r2SCAN+rVV10 gives InO (#139) a volume of 18.1 A^3/atom.